Computed values

When a V6Sn2C(10-10) slab (#164) is calculated with GGA-PBEsol, the γ_surf is 1.6 J m-2.
We ran r²SCAN on KNiO2 (#2) and found that its ΔH_f is -1.3 eV/atom.
We ran HSE06 on AgSnF6 (#2) and found that its calculated energy gap is 2.9 eV.
We ran r²SCAN on HfCo2Be (Fm-3m) and found that its magnetic moment per atom is 0.0 μ_B/atom.
When CrVF8 (#2) is calculated with r2SCAN+U+rVV10, the magnetic moment per atom is 0.0 μ_B/atom.
We ran r²SCAN on a Sc3ZrO(4 2 -1) slab (#8) and found that its γ_surf is 1.5 J m-2.
We ran r2SCAN+rVV10 on BiInWSe5 (P21/c) and found that its mass per unit volume is 7.35 g cm⁻³, its signed distance to the hull of all other phases (positive above) is 42 meV per atom and its cohesive energy per atom is 3.92 eV/atom.
We ran r²SCAN on ScCuZnP2 (#156) and found that its mass per unit volume is 4.82 g cm⁻³, its signed distance to the hull of all other phases (positive above) is -23 meV per atom and its cohesive energy per atom is 4.06 eV/atom.
When a La2SbSe(10-17) slab (#166) is calculated with r²SCAN, the γ_surf is 0.7 J m-2.
When a Mn3Si(1 0 0) slab (#223) is calculated with r²SCAN, the γ_surf is 1.7 J m-2.
When Fe4Ge3 (P-4m2) is calculated with r²SCAN, the mean atomic volume is 15 Å³ per atom.
When Zr5BN4 (#87) is calculated with r²SCAN, the mean atomic volume is 13 Å³ per atom.
We ran r²SCAN on an ordered Mg0.75Zn0.25O(1 1 0) slab (#221) and found that its γ_surf is 1.6 J m-2.
We ran r²SCAN on ordered AcFeGe0.5Si1.5 (#38) and found that its mass per unit volume is 7.25 g cm⁻³, its cohesive energy per atom is 4.74 eV/atom and its density of states at the Fermi energy is 0.273 per eV per atom.
We ran r²SCAN on Li3WO5H (#2) and found that its magnetic moment per atom is 0.0 μ_B/atom.
When Sr3VO5 (#74) is calculated with r2SCAN+U, the mean atomic volume is 17 Å³ per atom.